{"compound": "interstitial H near the interface of amorphous Al2O3 on amorphous In3GaZn2O8", "system": "0.5 Å into the amorphous Al2O3 from interface 2, bonded to 1 O at charge +1, bonded to 1 In + 1 Zn at charge -1", "method": "HSE", "remark": "one site in one model; shallow levels aren't counted; its depth differs with its charge", "charge state stable throughout the band gap of amorphous In3GaZn2O8 [e]": 1}
{"compound": "Sn on In's site with added H near the interface of amorphous HfO2 on amorphous In3GaZn2O8", "system": "1.5 Å into the amorphous In3GaZn2O8 from interface 1", "method": "r²SCAN", "remark": "one site in one model; shallow levels aren't counted", "charge state stable throughout the band gap of amorphous In3GaZn2O8 [e]": 2}